Computed values

At the r2SCAN+rVV10 level, YSb2 (Cmce) shows a Re(ε) at 633 nm of 2.5 and an ε_2 at 633 nm of 13. According to r²SCAN, SrLaCuO4 (I4mm) has a shear modulus G of 79.1 GPa, a Young's modulus (Y) of 201 GPa, a lateral contraction ratio ν of 0.27, a crystallographic density D_x of 6.41 g/cc, a bulk modulus B of 147 GPa and an elastic anisotropy index Aᵁ of 0.10.